Computed values

DFT (PBEsol) predicts that Cu diffusion along the Σ13 (510)[001] symmetric tilt grain boundary in fcc Al (remark: the same calculation in r2SCAN missed its lab check) has a segregation energy relative to the most stable site in bulk Al (negative = favourable) of -0.58 eV.